Calculated properties

Q: What does r²SCAN give for a film with its surfaces parallel to the (11-20) planes of AsBaGe (about 9 Å thick, with Sb for the outermost As)?
A: The E<sub>vac</sub> − E<sub>F</sub> is 3.24 eV.

Q: What does r²SCAN give for the (110) surface of PdAu8 (I4/mmm) (18.2 Å film)?
A: The E<sub>vac</sub> − E<sub>F</sub> is 5.17 eV.

Task: estimate the r²SCAN result for the (100) surface of TaMo2Si6 (C2/m) (11.8 Å film).
Answer: E<sub>vac</sub> − E<sub>F</sub> 4.90 eV

Q: What does r²SCAN give for the (1 0 0) face of WRh<sub>3</sub> intermetallic (I4/mmm) (7.6 Å film)?
A: The E<sub>vac</sub> − E<sub>F</sub> is 4.92 eV.

Q: What does r²SCAN give for the (0 0 1) face of Co<sub>2</sub>Pt<sub>2</sub>Ni<sub>5</sub> intermetallic (C2/m) (10.8 Å film)?
A: The E<sub>vac</sub> − E<sub>F</sub> is 5.01 eV.

Q: What does HSE06 give for the (0 0 1) face of calcium copper phosphide (CaCu<sub>4</sub>P<sub>2</sub>) (P4<sub>2</sub>/mnm) (5.6 Å film) (remark: doubtful: this k-mesh is coarse for a metal)?
A: The E<sub>vac</sub> − E<sub>F</sub> is 4.35 eV.

Q: What does HSE06 give for a film with its surfaces parallel to the (101) planes of VCr<sub>4</sub>Al intermetallic (about 8 Å thick, with W for the outermost Cr)?
A: The E<sub>vac</sub> − E<sub>F</sub> is 3.89 eV.

Q: What does AM05 give for the (11-20) face of barium calcium copper silicide (BaCaCu<sub>2</sub>Si<sub>2</sub>) (P-3m1) (4.1 Å film)?
A: The E<sub>vac</sub> − E<sub>F</sub> is 2.90 eV.